Simulation summary

Q: What does LAK with a full core hole on r2SCAN geometries give for an O atom (neighbours Ga at 1.79 Å (which has 4 O), In at 2.08 Å (6 O), In at 2.19 Å (6 O)) in amorphous InGaZnO₄ generated with a cooling rate of 3 K/ps (defect-free, melt-quenched sample 7, broadened by 1 eV, energy scale aligned to the experimental peak of ZnO) (remark: such values missed their lab check; a learned potential made the glass)?
A: The onset of the O K-edge absorption (where the cross-section reaches 0.25 Mb) is 531.95 eV, the centroid of the O K-edge absorption (over 528 to 548 eV) is 538.74 eV, the peak energy of the O K-edge absorption (1st of 3 peaks) is 533.2 eV, the peak energy of the O K-edge absorption (2nd of 3 peaks) is 535.5 eV and the peak energy of the O K-edge absorption (3rd of 3 peaks) is 546.9 eV.

Q: What does r2SCAN with half a core hole give for an O atom (neighbours Ga at 1.83 Å (which has 5 O), In at 2.07 Å (5 O), In at 2.13 Å (6 O)) in amorphous phase of In-Ga-Zn-O with 3:2:1 cation stoichiometry (defect-free, melt-quenched sample 7, broadened by 1 eV, energy scale aligned to the experimental peak of ZnO) (remark: such values missed their lab check; a learned potential made the glass)?
A: The onset of the O K-edge absorption (where the cross-section reaches 0.25 Mb) is 531.51 eV, the centroid of the O K-edge absorption (over 528 to 548 eV) is 538.85 eV, the peak energy of the O K-edge absorption (1st of 4 peaks) is 533.2 eV, the peak energy of the O K-edge absorption (2nd of 4 peaks) is 534.9 eV, the peak energy of the O K-edge absorption (3rd of 4 peaks) is 537.5 eV and the peak energy of the O K-edge absorption (4th of 4 peaks) is 544.3 eV.

Q: What does LAK with a full core hole on r2SCAN geometries give for an O atom (neighbours In at 2.07 Å (which has 4 O), In at 2.15 Å (6 O), In at 2.24 Å (6 O), In at 2.30 Å (6 O)) in amorphous oxide of In and Zn in the atomic ratio 2:1 (defect-free, melt-quenched sample 3, broadened by 1 eV, energy scale aligned to the experimental peak of ZnO) (remark: such values missed their lab check; a learned potential made the glass)?
A: The onset of the O K-edge absorption (where the cross-section reaches 0.25 Mb) is 531.34 eV, the centroid of the O K-edge absorption (over 528 to 548 eV) is 538.29 eV, the peak energy of the O K-edge absorption (1st of 3 peaks) is 534.0 eV, the peak energy of the O K-edge absorption (2nd of 3 peaks) is 538.8 eV and the peak energy of the O K-edge absorption (3rd of 3 peaks) is 540.9 eV.

Q: What does r2SCAN with half a core hole give for an O atom (of a hydroxyl; neighbours In at 2.26 Å (which has 6 O), In at 2.30 Å (5 O), In at 2.33 Å (6 O); H at 1.007 Å; 1.01 Å from the defect) at interstitial H (charge +1; as a hydroxyl; nearest metals In at 2.6 Å, In at 2.7 Å, In at 2.8 Å, In at 2.9 Å and In at 3.0 Å) in amorphous oxide of In and Zn in the atomic ratio 5:1 (1 eV broadening applied, energy calibrant: measured ZnO peak) (remark: such values missed their lab check; a learned potential made the glass)?
A: The onset of the O K-edge absorption (where the cross-section reaches 0.25 Mb) is 532.57 eV, the centroid of the O K-edge absorption (over 528 to 548 eV) is 539.70 eV, the peak energy of the O K-edge absorption (1st of 3 peaks) is 534.4 eV, the peak energy of the O K-edge absorption (2nd of 3 peaks) is 541.1 eV and the peak energy of the O K-edge absorption (3rd of 3 peaks) is 544.7 eV.

Q: What does r2SCAN with a full core hole give for an O atom (neighbours Ga at 1.90 Å (which has 4 O), Ga at 1.91 Å (4 O), Zn at 1.97 Å (4 O), Zn at 2.14 Å (5 O)) in amorphous oxide of Ga and Zn in the atomic ratio 2:1 (defect-free, melt-quenched sample 6, broadened by 1 eV, energy scale aligned to the experimental peak of ZnO) (remark: such values missed their lab check; a learned potential made the glass)?
A: The onset of the O K-edge absorption (where the cross-section reaches 0.25 Mb) is 533.26 eV, the centroid of the O K-edge absorption (over 528 to 548 eV) is 538.72 eV, the peak energy of the O K-edge absorption (1st of 3 peaks) is 535.1 eV, the peak energy of the O K-edge absorption (2nd of 3 peaks) is 538.5 eV and the peak energy of the O K-edge absorption (3rd of 3 peaks) is 544.7 eV.

Task: estimate the r2SCAN with a full core hole result for an O atom (neighbours Zn at 1.93 Å (which has 4 O), Zn at 1.98 Å (4 O), In at 2.02 Å (5 O), Zn at 2.18 Å (5 O)) in amorphous oxide of In and Zn in the atomic ratio 1:2 (defect-free, melt-quenched sample 5, broadened by 1 eV, energy scale aligned to the experimental peak of ZnO) (remark: such values missed their lab check; a learned potential made the glass).
Answer: onset of the O K-edge absorption (where the cross-section reaches 0.25 Mb) 531.63 eV, centroid of the O K-edge absorption (over 528 to 548 eV) 538.70 eV, peak energy of the O K-edge absorption (1st of 2 peaks) 534.3 eV and peak energy of the O K-edge absorption (2nd of 2 peaks) 537.9 eV

Q: What does r2SCAN with a full core hole give for an O atom (neighbours Ga at 2.13 Å (which has 6 O), In at 2.14 Å (6 O), In at 2.18 Å (7 O), In at 2.23 Å (6 O)) in amorphous oxide of In and Ga in the atomic ratio 2:1 (defect-free, melt-quenched sample 2, broadened by 1 eV, energy scale aligned to the experimental peak of ZnO) (remark: such values missed their lab check; a learned potential made the glass)?
A: The onset of the O K-edge absorption (where the cross-section reaches 0.25 Mb) is 531.73 eV, the centroid of the O K-edge absorption (over 528 to 548 eV) is 538.37 eV, the peak energy of the O K-edge absorption (1st of 3 peaks) is 533.4 eV, the peak energy of the O K-edge absorption (2nd of 3 peaks) is 538.6 eV and the peak energy of the O K-edge absorption (3rd of 3 peaks) is 540.1 eV.